Calculated properties

HSE06 on r2SCAN geometries run on gallium zinc oxide (amorphous, 2 Ga per 1 Zn), O vacancy holding one H (charge 0; as H on metal; the missing O was bonded to 2 Ga and 1 Zn; nearest metals Zn at 1.8 Å, Ga at 1.8 Å, Ga at 2.4 Å, Ga at 3.0 Å and Ga at 3.3 Å) (remark: not checked against measurements; a learned potential made the glass; this form is never the stable one in HSE06) finished: In, Ga and H hyperfine-induced ESR width (SD of the full spectrum about its centre) = 72.0 mT, RMS field spread σ_B of the whole In, Ga and H EPR hyperfine pattern about its center of gravity (largest single-nucleus contribution excluded) = 2.4 mT, spin-density participation ratio normalised to a cell of about 170 atoms = 0.037
r2SCAN run on amorphous InGaZnO4 of low density (4.75 g/cm³), O vacancy holding one H (charge 0; as H on metal; the missing O was bonded to 2 Ga and 1 Zn; nearest metals Zn at 1.7 Å, Ga at 1.7 Å, Ga at 2.7 Å, Ga at 3.6 Å and In at 3.8 Å) (remark: not checked against measurements; a learned potential made the glass; it may ionize in a larger cell; this form is never the stable one in HSE06) finished: In, Ga and H hyperfine-induced ESR width (SD of the full spectrum about its centre) = 93.0 mT, RMS field spread σ_B of the whole In, Ga and H EPR hyperfine pattern about its center of gravity (largest single-nucleus contribution excluded) = 54.9 mT, spin-density participation ratio normalised to a cell of about 170 atoms = 0.048
r2SCAN run on amorphous In-Ga-Zn oxide (In:Ga:Zn = 3:1:2), O vacancy (charge +1; the missing O was bonded to 3 In and 1 Zn; nearest metals Zn at 1.7 Å, In at 2.1 Å, In at 2.4 Å, In at 2.7 Å and In at 3.4 Å) (remark: not checked against measurements; a learned potential made the glass; it may ionize in a larger cell; this form is never the stable one in HSE06) finished: In, Ga and H hyperfine-induced ESR width (SD of the full spectrum about its centre) = 321.8 mT, RMS field spread σ_B of the whole In, Ga and H EPR hyperfine pattern about its center of gravity (largest single-nucleus contribution excluded) = 27.4 mT, spin-density participation ratio normalised to a cell of about 170 atoms = 0.059
LAK on r2SCAN geometries run on amorphous 1:4:1 indium-gallium-zinc oxide, O vacancy (charge +1; the missing O was bonded to 1 In and 3 Ga; nearest metals Ga at 1.8 Å, Ga at 2.1 Å, Ga at 2.5 Å, In at 2.5 Å and Ga at 3.2 Å) (remark: not checked against measurements; a learned potential made the glass; this form is never the stable one in HSE06) finished: In, Ga and H hyperfine-induced ESR width (SD of the full spectrum about its centre) = 143.1 mT, RMS field spread σ_B of the whole In, Ga and H EPR hyperfine pattern about its center of gravity (largest single-nucleus contribution excluded) = 8.9 mT, spin-density participation ratio normalised to a cell of about 170 atoms = 0.023
HSE06 on r2SCAN geometries run on indium gallium oxide (amorphous, 1 In per 5 Ga), O vacancy holding one H (charge 0; as H on metal; the missing O was bonded to 3 Ga; nearest metals Ga at 1.8 Å, Ga at 1.8 Å, Ga at 2.4 Å, Ga at 3.4 Å and Ga at 3.5 Å) (remark: not checked against measurements; a learned potential made the glass; this form is never the stable one in HSE06) finished: In, Ga and H hyperfine-induced ESR width (SD of the full spectrum about its centre) = 192.9 mT, RMS field spread σ_B of the whole In, Ga and H EPR hyperfine pattern about its center of gravity (largest single-nucleus contribution excluded) = 43.5 mT, spin-density participation ratio normalised to a cell of about 180 atoms = 0.042
LAK on r2SCAN geometries run on indium gallium oxide (amorphous, 1 In per 2 Ga), O vacancy (charge +1; the missing O was bonded to 3 Ga; nearest metals Ga at 1.8 Å, Ga at 2.3 Å, Ga at 2.7 Å, Ga at 2.9 Å and Ga at 3.0 Å) (remark: not checked against measurements; a learned potential made the glass; it may ionize in a larger cell; this form is never the stable one in HSE06) finished: In, Ga and H hyperfine-induced ESR width (SD of the full spectrum about its centre) = 137.2 mT, RMS field spread σ_B of the whole In, Ga and H EPR hyperfine pattern about its center of gravity (largest single-nucleus contribution excluded) = 21.2 mT, spin-density participation ratio normalised to a cell of about 180 atoms = 0.026
LAK on r2SCAN geometries run on amorphous 1:1:2 indium-gallium-zinc oxide, O vacancy (charge +1; the missing O was bonded to 1 Ga and 2 Zn; nearest metals Ga at 1.8 Å, Zn at 2.0 Å, Zn at 2.4 Å, Zn at 3.5 Å and Zn at 3.7 Å) (remark: not checked against measurements; a learned potential made the glass; this form is never the stable one in HSE06) finished: In, Ga and H hyperfine-induced ESR width (SD of the full spectrum about its centre) = 58.6 mT, RMS field spread σ_B of the whole In, Ga and H EPR hyperfine pattern about its center of gravity (largest single-nucleus contribution excluded) = 8.2 mT, spin-density participation ratio normalised to a cell of about 160 atoms = 0.050
LAK on r2SCAN geometries run on amorphous 2:3:1 indium-gallium-zinc oxide, O vacancy holding one H (charge 0; as H on metal; the missing O was bonded to 2 In and 2 Ga; nearest metals In at 1.7 Å, Zn at 1.8 Å, Ga at 2.2 Å, Ga at 3.2 Å and Ga at 3.6 Å) (remark: not checked against measurements; a learned potential made the glass; it may ionize in a larger cell; this form is never the stable one in HSE06) finished: In, Ga and H hyperfine-induced ESR width (SD of the full spectrum about its centre) = 171.3 mT, RMS field spread σ_B of the whole In, Ga and H EPR hyperfine pattern about its center of gravity (largest single-nucleus contribution excluded) = 27.6 mT, spin-density participation ratio normalised to a cell of about 170 atoms = 0.050
HSE06 on r2SCAN geometries run on indium zinc oxide (amorphous, 1 In per 5 Zn), O vacancy (charge +1; the missing O was bonded to 1 In and 3 Zn; nearest metals Zn at 1.3 Å, Zn at 1.7 Å, Zn at 2.3 Å, In at 2.6 Å and Zn at 3.3 Å) (remark: not checked against measurements; a learned potential made the glass; it may ionize in a larger cell; this form is never the stable one in HSE06) finished: In, Ga and H hyperfine-induced ESR width (SD of the full spectrum about its centre) = 9.4 mT, RMS field spread σ_B of the whole In, Ga and H EPR hyperfine pattern about its center of gravity (largest single-nucleus contribution excluded) = 3.0 mT, spin-density participation ratio normalised to a cell of about 150 atoms = 0.063
r2SCAN run on amorphous 1:3:2 indium-gallium-zinc oxide, O vacancy holding one H (charge 0; as H on metal; the missing O was bonded to 2 Ga and 1 Zn; nearest metals Ga at 1.7 Å, Zn at 1.9 Å, Ga at 1.9 Å, Ga at 2.9 Å and Zn at 3.5 Å) (remark: not checked against measurements; a learned potential made the glass; this form is never the stable one in HSE06) finished: In, Ga and H hyperfine-induced ESR width (SD of the full spectrum about its centre) = 93.3 mT, RMS field spread σ_B of the whole In, Ga and H EPR hyperfine pattern about its center of gravity (largest single-nucleus contribution excluded) = 21.5 mT, spin-density participation ratio normalised to a cell of about 170 atoms = 0.040
HSE06 on r2SCAN geometries run on amorphous 10:1:1 indium-gallium-zinc oxide, O vacancy (charge +1; the missing O was bonded to 3 In and 1 Ga; nearest metals Ga at 1.9 Å, In at 2.3 Å, In at 2.5 Å, In at 2.8 Å and In at 3.5 Å) (remark: not checked against measurements; a learned potential made the glass; this form is never the stable one in HSE06) finished: In, Ga and H hyperfine-induced ESR width (SD of the full spectrum about its centre) = 60.0 mT, RMS field spread σ_B of the whole In, Ga and H EPR hyperfine pattern about its center of gravity (largest single-nucleus contribution excluded) = 29.4 mT, spin-density participation ratio normalised to a cell of about 180 atoms = 0.046
r2SCAN run on gallium zinc oxide (amorphous, 1 Ga per 5 Zn), O vacancy holding one H (charge 0; as H on metal; the missing O was bonded to 1 Ga and 3 Zn; nearest metals Ga at 1.6 Å, Zn at 2.0 Å, Zn at 2.1 Å, Zn at 2.8 Å and Ga at 3.2 Å) (remark: not checked against measurements; a learned potential made the glass; this form is never the stable one in HSE06) finished: In, Ga and H hyperfine-induced ESR width (SD of the full spectrum about its centre) = 47.8 mT, RMS field spread σ_B of the whole In, Ga and H EPR hyperfine pattern about its center of gravity (largest single-nucleus contribution excluded) = 4.2 mT, spin-density participation ratio normalised to a cell of about 150 atoms = 0.054
r2SCAN run on gallium zinc oxide (amorphous, 1 Ga per 1 Zn), O vacancy (charge +1; the missing O was bonded to 2 Ga and 1 Zn; nearest metals Ga at 1.6 Å, Ga at 1.8 Å, Zn at 2.5 Å, Ga at 3.0 Å and Zn at 3.3 Å) (remark: not checked against measurements; a learned potential made the glass; this form is never the stable one in HSE06) finished: In, Ga and H hyperfine-induced ESR width (SD of the full spectrum about its centre) = 85.9 mT, RMS field spread σ_B of the whole In, Ga and H EPR hyperfine pattern about its center of gravity (largest single-nucleus contribution excluded) = 16.0 mT, spin-density participation ratio normalised to a cell of about 160 atoms = 0.041
HSE06 on r2SCAN geometries run on amorphous 2:1:2 indium-gallium-zinc oxide, O vacancy holding one H (charge 0; as H on metal; the missing O was bonded to 3 In and 1 Ga; nearest metals Ga at 1.8 Å, In at 2.4 Å, In at 2.5 Å, In at 2.6 Å and Ga at 3.4 Å) (remark: not checked against measurements; a learned potential made the glass; it may ionize in a larger cell; this form is never the stable one in HSE06) finished: In, Ga and H hyperfine-induced ESR width (SD of the full spectrum about its centre) = 148.9 mT, RMS field spread σ_B of the whole In, Ga and H EPR hyperfine pattern about its center of gravity (largest single-nucleus contribution excluded) = 21.1 mT, spin-density participation ratio normalised to a cell of about 160 atoms = 0.022
LAK on r2SCAN geometries run on amorphous Ga2O3, O vacancy holding one H (charge 0; as H on metal; the missing O was bonded to 3 Ga; nearest metals Ga at 1.7 Å, Ga at 2.0 Å, Ga at 2.2 Å, Ga at 3.0 Å and Ga at 3.4 Å) (remark: not checked against measurements; a learned potential made the glass; this form is never the stable one in HSE06) finished: In, Ga and H hyperfine-induced ESR width (SD of the full spectrum about its centre) = 73.2 mT, RMS field spread σ_B of the whole In, Ga and H EPR hyperfine pattern about its center of gravity (largest single-nucleus contribution excluded) = 43.2 mT, spin-density participation ratio normalised to a cell of about 180 atoms = 0.050
HSE06 on r2SCAN geometries run on gallium zinc oxide (amorphous, 1 Ga per 2 Zn), O vacancy (charge +1; the missing O was bonded to 1 Ga and 3 Zn; nearest metals Zn at 1.6 Å, Zn at 1.9 Å, Zn at 2.2 Å, Ga at 3.2 Å and Zn at 3.2 Å) (remark: not checked against measurements; a learned potential made the glass; this form is never the stable one in HSE06) finished: In, Ga and H hyperfine-induced ESR width (SD of the full spectrum about its centre) = 2.8 mT, RMS field spread σ_B of the whole In, Ga and H EPR hyperfine pattern about its center of gravity (largest single-nucleus contribution excluded) = 0.9 mT, spin-density participation ratio normalised to a cell of about 160 atoms = 0.055
HSE06 on r2SCAN geometries run on amorphous In-Ga oxide (In:Ga = 2:1), O vacancy (charge +1) (remark: not checked against measurements; a learned potential made the glass; such forms are almost never the stable ones; most sites may ionize in a larger cell; some sites aren't minima in HSE06) finished: site-averaged root-mean-square width of the overall ESR hyperfine envelope from In, Ga and H nuclei (15 sites) = 215.0 mT, square root of the second central moment of the full In, Ga and H EPR hyperfine pattern, minimum over 15 sites = 65.9 mT, largest overall EPR linewidth (standard deviation) from In, Ga and H hyperfine interactions across 15 sites = 453.1 mT, spread in overall ESR rms width from combined In, Ga and H hfs (1σ over 15 sites) = 116.7 mT
LAK on r2SCAN geometries run on amorphous In-Zn oxide (In:Zn = 1:3), interstitial H (charge 0; as H on metal; nearest metals Zn at 1.7 Å, Zn at 1.9 Å, In at 2.1 Å, In at 2.7 Å and Zn at 3.1 Å) (remark: not checked against measurements; a learned potential made the glass; the structure isn't a minimum in HSE06; this form is never the stable one in HSE06) finished: In, Ga and H hyperfine-induced ESR width (SD of the full spectrum about its centre) = 17.4 mT, RMS field spread σ_B of the whole In, Ga and H EPR hyperfine pattern about its center of gravity (largest single-nucleus contribution excluded) = 13.0 mT, spin-density participation ratio normalised to a cell of about 150 atoms = 0.068
LAK on r2SCAN geometries run on amorphous In-Ga-Zn oxide (In:Ga:Zn = 1:1:4), O vacancy holding two H (charge +1; as two H on metals; the missing O was bonded to 2 In and 2 Zn; nearest metals Zn at 2.0 Å, In at 2.0 Å, Zn at 2.2 Å, In at 2.9 Å and Ga at 3.0 Å) (remark: not checked against measurements; a learned potential made the glass; the structure isn't a minimum in HSE06; this form is never the stable one in HSE06) finished: In, Ga and H hyperfine-induced ESR width (SD of the full spectrum about its centre) = 16.7 mT, RMS field spread σ_B of the whole In, Ga and H EPR hyperfine pattern about its center of gravity (largest single-nucleus contribution excluded) = 10.7 mT, spin-density participation ratio normalised to a cell of about 160 atoms = 0.050
LAK on r2SCAN geometries run on gallium zinc oxide (amorphous, 5 Ga per 1 Zn), O vacancy (charge +1; the missing O was bonded to 3 Ga; nearest metals Ga at 1.7 Å, Ga at 1.9 Å, Ga at 2.1 Å, Ga at 2.8 Å and Zn at 3.1 Å) (remark: not checked against measurements; a learned potential made the glass; this form is never the stable one in HSE06) finished: In, Ga and H hyperfine-induced ESR width (SD of the full spectrum about its centre) = 75.2 mT, RMS field spread σ_B of the whole In, Ga and H EPR hyperfine pattern about its center of gravity (largest single-nucleus contribution excluded) = 9.2 mT, spin-density participation ratio normalised to a cell of about 170 atoms = 0.042
HSE06 on r2SCAN geometries run on amorphous 2:1:3 indium-gallium-zinc oxide, O vacancy (charge +1; the missing O was bonded to 1 In and 2 Zn; nearest metals Zn at 1.6 Å, In at 2.0 Å, Zn at 2.5 Å, Zn at 3.3 Å and Zn at 3.4 Å) (remark: not checked against measurements; a learned potential made the glass; the structure isn't a minimum in HSE06; it may ionize in a larger cell; this form is never the stable one in HSE06) finished: In, Ga and H hyperfine-induced ESR width (SD of the full spectrum about its centre) = 257.5 mT, RMS field spread σ_B of the whole In, Ga and H EPR hyperfine pattern about its center of gravity (largest single-nucleus contribution excluded) = 14.3 mT, spin-density participation ratio normalised to a cell of about 160 atoms = 0.042
r2SCAN run on indium gallium oxide (amorphous, 1 In per 1 Ga), O vacancy (charge +1; the missing O was bonded to 2 In and 1 Ga; nearest metals In at 2.1 Å, In at 2.3 Å, Ga at 3.3 Å, In at 3.4 Å and In at 3.6 Å) (remark: not checked against measurements; a learned potential made the glass; it may ionize in a larger cell; this form is never the stable one in HSE06) finished: In, Ga and H hyperfine-induced ESR width (SD of the full spectrum about its centre) = 480.0 mT, RMS field spread σ_B of the whole In, Ga and H EPR hyperfine pattern about its center of gravity (largest single-nucleus contribution excluded) = 60.0 mT, spin-density participation ratio normalised to a cell of about 180 atoms = 0.041
r2SCAN run on amorphous 1:3:6 indium-gallium-zinc oxide, O vacancy (charge +1; the missing O was bonded to 1 Ga and 2 Zn; nearest metals Zn at 1.7 Å, Ga at 1.7 Å, Zn at 2.3 Å, Zn at 2.6 Å and Ga at 3.3 Å) (remark: not checked against measurements; a learned potential made the glass; this form is never the stable one in HSE06) finished: In, Ga and H hyperfine-induced ESR width (SD of the full spectrum about its centre) = 58.7 mT, RMS field spread σ_B of the whole In, Ga and H EPR hyperfine pattern about its center of gravity (largest single-nucleus contribution excluded) = 3.5 mT, spin-density participation ratio normalised to a cell of about 150 atoms = 0.054
LAK on r2SCAN geometries run on amorphous 3:1:1 indium-gallium-zinc oxide, O vacancy holding one H (charge 0; as H on metal; the missing O was bonded to 4 In; nearest metals In at 2.1 Å, In at 2.1 Å, In at 2.6 Å, In at 2.6 Å and In at 2.9 Å) (remark: not checked against measurements; a learned potential made the glass; it may ionize in a larger cell; this form is never the stable one in HSE06) finished: In, Ga and H hyperfine-induced ESR width (SD of the full spectrum about its centre) = 478.2 mT, RMS field spread σ_B of the whole In, Ga and H EPR hyperfine pattern about its center of gravity (largest single-nucleus contribution excluded) = 54.0 mT, spin-density participation ratio normalised to a cell of about 170 atoms = 0.037